{"formula": "monoclinic ZrO2", "sg": "P21/c", "case": "Mg on Zr's site next to Y on Zr's site, charge 0, spin 1/2, about C1 symmetry, nucleus: O with 1 O at 1.32 Å, 1 Mg at 2.30 Å and 1 Zr at 2.32 Å, with the most spin", "xc": "r2SCAN on HSE06 geometries", "remark": "in a test radical the isotropic part was over 25% off the all-electron value", "a_iso(¹⁷O) [MHz]": -58.5, "¹⁷O dipolar hyperfine coupling T (A∥ = a_iso + 2T) [MHz]": -75.2}
{"formula": "HfSiO₄", "sg": "I4₁/amd", "case": "Si-site vacancy, charge +2, spin 2, about Cs symmetry, nucleus: O with 1 Si at 1.86 Å and 2 Hf at 2.28 to 2.30 Å, 4.56 Å from the atom with the most spin, mean of 2 alike", "xc": "r2SCAN on HSE06 geometries", "remark": "a lower, rearranged state exists; the state is in doubt; in a test radical the isotropic part was over 25% off the all-electron value", "a_iso(¹⁷O) [MHz]": -23.9, "¹⁷O dipolar hyperfine coupling T (A∥ = a_iso + 2T) [MHz]": -29.4}
{"formula": "theta-Al₂O₃", "case": "pair made of an O-site vacancy and the H interstitial, charge 0, spin 1/2, on the O site with 3 Al at a mean 1.79 Å, about Cs symmetry, nucleus: O with 3 Al at 1.76 to 1.87 Å, 3.07 Å from the atom with the most spin", "xc": "r2SCAN on HSE06 geometries", "remark": "this charge is never the stable one; in a test radical the isotropic part was over 25% off the all-electron value", "a_iso(¹⁷O) [MHz]": -16.2, "¹⁷O dipolar hyperfine coupling T (A∥ = a_iso + 2T) [MHz]": -2.54}
{"formula": "rutile (TiO₂)", "case": "pair made of substitutional Al on the Ti site and the H interstitial, charge +1, spin 1/2, about C1 symmetry, nucleus: O with 2 Ti at 1.86 to 2.06 Å and 1 Al at 1.90 Å, 2.66 Å from the atom with the most spin", "xc": "PBEsol on HSE06 geometries", "a_iso(¹⁷O) [MHz]": -4.16, "¹⁷O dipolar hyperfine coupling T (A∥ = a_iso + 2T) [MHz]": -6.40, "¹⁷O nuclear quadrupole coupling e²Qq/h [MHz]": -1.59, "spin-up minus spin-down electron count in the atom's Voronoi cell [electrons]": 0.040}
{"formula": "ZnGaInO₄", "sg": "P2/m", "case": "pair made of substitutional Hf on the In site and a Zn antisite on the Ga site, Ga and Zn ordered in rows, charge +1, spin 1/2, on the In site with 6 O at a mean 2.19 Å, about Cs symmetry, nucleus: O with 3 Zn at 1.97 to 1.98 Å and 1 Ga at 1.99 Å, 2.65 Å from the atom with the most spin", "xc": "DD-PBE0 on HSE06 geometries", "a_iso(¹⁷O) [MHz]": -8.09, "¹⁷O dipolar hyperfine coupling T (A∥ = a_iso + 2T) [MHz]": -10.6, "¹⁷O nuclear quadrupole coupling e²Qq/h [MHz]": -1.46, "spin-up minus spin-down electron count in the atom's Voronoi cell [electrons]": 0.058}
{"formula": "monoclinic Ga₂O₃", "case": "pair made of substitutional Be on the Ga site and substitutional Ca on the Ga site, charge -1, spin 1/2, on the Ga site with 4 O at a mean 1.84 Å and the Ga site with 6 O at a mean 2.00 Å, about C1 symmetry, nucleus: O with 1 Be at 1.73 Å, 1 Ga at 2.06 Å and 1 Ca at 2.33 Å, with the most spin", "xc": "r2SCAN on HSE06 geometries", "remark": "in a test radical the isotropic part was over 25% off the all-electron value", "a_iso(¹⁷O) [MHz]": -94.7, "¹⁷O dipolar hyperfine coupling T (A∥ = a_iso + 2T) [MHz]": -117}
{"formula": "wurtzite ZnO", "case": "pair made of substitutional Ag on the Zn site and the Li interstitial, charge +1, spin 1/2, about Cs symmetry, nucleus: O with 1 Li at 1.83 Å, 3 Zn at 1.98 to 2.03 Å and 1 Ag at 2.38 Å, 2.38 Å from the atom with the most spin, mean of 2 alike", "xc": "DD-PBE0 on HSE06 geometries", "a_iso(¹⁷O) [MHz]": -17.1, "¹⁷O dipolar hyperfine coupling T (A∥ = a_iso + 2T) [MHz]": -13.6, "¹⁷O nuclear quadrupole coupling e²Qq/h [MHz]": 1.26, "spin-up minus spin-down electron count in the atom's Voronoi cell [electrons]": 0.077}
{"formula": "cubic Y₂O₃", "sg": "Ia-3", "case": "substitutional Sn on the Y site, charge -2, spin 1/2, on the Y site with 6 O at a mean 2.28 Å, about C3 symmetry, nucleus: O with 4 Y at 2.26 to 2.32 Å, 4.64 Å from the atom with the most spin, mean of 3 alike", "xc": "r2SCAN on HSE06 geometries", "remark": "this charge is never the stable one; in a test radical the isotropic part was over 25% off the all-electron value", "a_iso(¹⁷O) [MHz]": -1.01, "¹⁷O dipolar hyperfine coupling T (A∥ = a_iso + 2T) [MHz]": -0.23}
{"formula": "A-La₂O₃", "case": "pair made of substitutional N on the O site and substitutional Zr on the La site, charge +1, spin 1/2, on the O site with 6 La at a mean 2.73 Å, about C1 symmetry, nucleus: O with 1 Zr at 2.13 Å and 3 La at 2.46 to 2.58 Å, 2.65 Å from the atom with the most spin", "xc": "r2SCAN on HSE06 geometries", "remark": "this charge is never the stable one; in a test radical the isotropic part was over 25% off the all-electron value", "a_iso(¹⁷O) [MHz]": -24.3, "¹⁷O dipolar hyperfine coupling T (A∥ = a_iso + 2T) [MHz]": -13.2}
{"formula": "bixbyite In₂O₃", "case": "pair made of substitutional Mg on the In site and substitutional N on the O site, charge +2, spin 1, on the In site with 6 O at a mean 2.19 Å, about C1 symmetry, nucleus: O with 1 N at 1.26 Å and 1 Mg at 2.16 Å, 1.26 Å from the atom with the most spin", "xc": "PBEsol on HSE06 geometries", "a_iso(¹⁷O) [MHz]": -8.90, "¹⁷O dipolar hyperfine coupling T (A∥ = a_iso + 2T) [MHz]": 24.2, "¹⁷O nuclear quadrupole coupling e²Qq/h [MHz]": -7.04, "spin-up minus spin-down electron count in the atom's Voronoi cell [electrons]": 0.560}
{"formula": "zircon (ZrSiO₄)", "case": "pair made of substitutional F on the O site and substitutional F on the O site, charge +1, spin 1/2, about C2 symmetry, nucleus: O with 1 Si at 1.61 Å and 2 Zr at 2.14 to 2.20 Å, 2.14 Å from the atom with the most spin, mean of 2 alike", "xc": "PBEsol on HSE06 geometries", "remark": "this charge is never the stable one", "a_iso(¹⁷O) [MHz]": 6.84, "¹⁷O dipolar hyperfine coupling T (A∥ = a_iso + 2T) [MHz]": -2.08, "spin-up minus spin-down electron count in the atom's Voronoi cell [electrons]": 0.040}
{"formula": "monoclinic HfO₂", "sg": "P2₁/c", "case": "pair made of substitutional Zr on the Hf site and the N interstitial, charge +2, spin 1/2, about C1 symmetry, nucleus: O with 1 N at 1.36 Å and 3 Hf at 2.24 to 2.43 Å, 1.36 Å from the atom with the most spin", "xc": "r2SCAN on HSE06 geometries", "remark": "in a test radical the isotropic part was over 25% off the all-electron value", "a_iso(¹⁷O) [MHz]": -22.2, "¹⁷O dipolar hyperfine coupling T (A∥ = a_iso + 2T) [MHz]": -21.8}